Task: estimate the MACE-MPA-0 (machine-learned potential) result for CoHfSi2Zr (I-4m2, #119).
Answer: mean atomic volume 16.3 Å^3/atom

Q: What does rVV10 give for C16H4Cl4N4 (P-1, #2) (at 1 gigapascals)?
A: The computed direct band gap is 1.548 eV.

Q: What does DFT-PBEsol give for Mn3Se4 (Fd-3m, #227) (remark: not the ground state)?
A: The min. optical phonon freq. at Γ (imag. as negative) is 64.55 1/cm.

Task: estimate the DFT (r2SCAN) result for AlGaO3 (C2/c, #15) ((001) biaxial strain, ε = -1.6%).
Answer: mh* (harmonic average over directions) 1.964 m0, energy relative to the unstrained structure 6.131 meV per atom and half-trace of the in-plane stress tensor (compression negative) -6.153 GPa

Q: What does DFT (r2SCAN) give for Al3NbRu4 (Cmmm, #65) ((100) biaxial strain, ε = -0.8%)?
A: The mean atomic volume is 13.8 Å^3/atom.

Task: estimate the r2SCAN+rVV10 result for GeBi2Sb2Te7 (P-3m1).
Answer: electron band mass 0.17 m0

Q: What does hybrid DFT (HSE06) give for CoCrSb (Pnma, #62) (remark: doubtful: it relaxed to a cell whose proportions differ from the given one's by over 8%)?
A: The mean atomic volume is 17.8 Å^3/atom.

Q: What does DFT-PBEsol give for Al2CuNiRu2 (P4mm, #99) (at 10 gigapascals)?
A: The mean atomic volume is 11.9 Å^3/atom.